Calculated properties

According to DFT (r2SCAN), CaPtP (P-6m2, #187) has a near-Fermi-level density of states (DOS, window half-width ≈ 0.2 eV) of 0.392 states/eV per atom, a mean Fermi velocity ⟨v_F⟩ of 6.994 10⁵ m/s, a Drude ħω_p (rms average over x, y and z) of 5.478 eV, an unscreened plasma energy in the basal plane of 6.501 eV, a free-carrier plasma energy in the c direction of 2.346 eV and a direction-averaged ρλ of 13.49 10⁻¹⁶ Ω m².